Calculated properties

r2SCAN+U gives monoclinic Cr(PO4)F (C2/c) (at T = 600 K) a frequency below which heat is carried (50%) of 96 cm-1 and a frequency below which heat is carried (90%) of 342 cm-1.
r²SCAN predicts that orthorhombic Al5As3S3 (Pmm2) (at T = 600 K) has a frequency below which heat is carried (50%) of 55 cm-1 and a frequency below which heat is carried (90%) of 121 cm-1.
r²SCAN gives trigonal Ca3Cu2Zn2P4 (P-3m1) (at T = 300 K) a frequency below which heat is carried (50%) of 72 cm-1 and a frequency below which heat is carried (90%) of 133 cm-1.
r2SCAN+U predicts that triclinic BaFe2(PO4)2 (P1) (at T = 600 K) has a frequency below which heat is carried (50%) of 69 cm-1 and a frequency below which heat is carried (90%) of 429 cm-1.
r2SCAN+U predicts that rhombohedral CrVMo2O6 (R3) (at T = 300 K) has a frequency below which heat is carried (50%) of 82 cm-1 and a frequency below which heat is carried (90%) of 212 cm-1.
r2SCAN+U predicts that trigonal Ba3Nb2VO9 (P-3m1) (at T = 600 K) has a frequency below which heat is carried (50%) of 62 cm-1 and a frequency below which heat is carried (90%) of 277 cm-1.
r²SCAN predicts that orthorhombic In2SnO5 (Pnma) (at T = 300 K) has a frequency below which heat is carried (50%) of 45 cm-1 and a frequency below which heat is carried (90%) of 218 cm-1.
r²SCAN gives monoclinic SrGeV2O8 (C2/c) (at T = 300 K) a frequency below which heat is carried (50%) of 50 cm-1 and a frequency below which heat is carried (90%) of 320 cm-1.
r2SCAN+U gives monoclinic Y2NiRuO6 (P2_1/c) (at T = 300 K) a frequency below which heat is carried (50%) of 64 cm-1 and a frequency below which heat is carried (90%) of 204 cm-1.
r²SCAN gives rhombohedral CdGa4P4S (R3m) (at T = 300 K) a frequency below which heat is carried (50%) of 74 cm-1 and a frequency below which heat is carried (90%) of 123 cm-1.
r²SCAN gives monoclinic SrBOF3 (P2_1/c) (at T = 300 K) a frequency below which heat is carried (50%) of 95 cm-1 and a frequency below which heat is carried (90%) of 535 cm-1.
r²SCAN predicts that tetragonal NaAlH4 (at T = 300 K) has a frequency below which heat is carried (50%) of 96 cm-1 and a frequency below which heat is carried (90%) of 405 cm-1.
r2SCAN+rVV10 gives Zn2TeSe (P-4m2) (at 600 K) a frequency below which heat is carried (50%) of 39 cm-1 and a frequency below which heat is carried (90%) of 90 cm-1.
r2SCAN+rVV10 gives monoclinic SbTeI (C2/m) (at T = 600 K) a frequency below which heat is carried (50%) of 31 cm-1 and a frequency below which heat is carried (90%) of 121 cm-1.
r²SCAN predicts that orthorhombic Ba2Sc2O5 (Ima2) (at T = 600 K) has a frequency below which heat is carried (50%) of 46 cm-1 and a frequency below which heat is carried (90%) of 362 cm-1.
r²SCAN predicts that monoclinic ordered CdGeAs0.5P1.5 (C2) (at T = 600 K) has a frequency below which heat is carried (50%) of 33 cm-1 and a frequency below which heat is carried (90%) of 82 cm-1.
r²SCAN predicts that CuAlS2 (P-4m2) (at 300 K) has a frequency below which heat is carried (50%) of 45 cm-1 and a frequency below which heat is carried (90%) of 136 cm-1.
r²SCAN predicts that hexagonal SrZrSi3O9 (P-6c2) (at T = 300 K) has a frequency below which heat is carried (50%) of 56 cm-1 and a frequency below which heat is carried (90%) of 308 cm-1.
r2SCAN+rVV10 gives monoclinic Cu2ZnSnTe3Se (Cm) (at T = 300 K) a frequency below which heat is carried (50%) of 32 cm-1 and a frequency below which heat is carried (90%) of 70 cm-1.
r²SCAN predicts that β-CdP2 (P43212) (at 300 K) has a frequency below which heat is carried (50%) of 32 cm-1 and a frequency below which heat is carried (90%) of 58 cm-1.
r2SCAN+rVV10 predicts that rhombohedral Eu3As2S8 (R-3c) (at T = 300 K) has a frequency below which heat is carried (50%) of 29 cm-1 and a frequency below which heat is carried (90%) of 126 cm-1.
r2SCAN+rVV10 predicts that hexagonal ordered MoTe1.5Se0.5 (P-6m2) (at T = 600 K) has a frequency below which heat is carried (50%) of 56 cm-1 and a frequency below which heat is carried (90%) of 103 cm-1.
r²SCAN predicts that orthorhombic Ca3Cu2O5 (Immm) (at T = 600 K) has a frequency below which heat is carried (50%) of 115 cm-1 and a frequency below which heat is carried (90%) of 288 cm-1.
r²SCAN predicts that triclinic BaSc2(P2O7)2 (P-1) (at T = 600 K) has a frequency below which heat is carried (50%) of 82 cm-1 and a frequency below which heat is carried (90%) of 408 cm-1.